Compound; Symmetry; Functional; Volume [Å³/atom]
Na2 Rb1 Se4 Ta1; I4̄2m, No. 121; SCAN+rVV10; 30.7